formula & space group & system & measured & method & remark & result \\
\hline
tantalum vanadium oxide Ta$_3$VO$_8$ & I$\bar{4}$2m & - & - & HISS & doubtful & computed band gap 1.19 eV \\
La2Zr2O7 & P21 & - & La2Zr2O7 (Fd-3m): static permittivity 25 (ceramic) & r2SCAN & - & static dielectric constant 29.7 \\
LaPtGa2 & Cmmm & -3% biaxial strain in the (010) plane & - & r2SCAN & - & length of lattice vector a 4.171 Å; lattice parameter b 18.69 Å; cell length c 4.188 Å; calculated density 9.630 g/cm3; average nearest-neighbour interatomic distance 2.684 Å; minimum distance from Pt to its nearest neighbors 2.511 Å \\
potassium lithium scandium bromide K$_2$LiScBr$_6$ & P4/mbm & - & - & PBEsol & - & computed band gap 1.29 eV \\
Ga$_2$AlB$_2$P$_5$ & R3m & +2% axial strain in the [0001] direction & - & SCAN & - & computed band gap 0.93 eV \\
intermetallic TiNb$_4$ & C2/m & +0.8% axial strain in the [100] direction & - & r2SCAN+rVV10 & - & electronic density of states near the Fermi level (within about 0.2 eV) 1.318 states/eV per atom \\
Ti3Cr3C4 & P3m1 & - & - & PET-OMat-S (machine-learned potential) & - & heat of formation -0.26 eV/atom \\
lead vanadium oxide PbVO$_3$ & P2$_1$/m & non-spin-polarized & - & r2SCAN & - & length of lattice vector a 6.163 Å; lattice parameter b 3.940 Å; cell length c 6.261 Å; calculated density 7.025 g/cm3; average nearest-neighbour interatomic distance 1.878 Å \\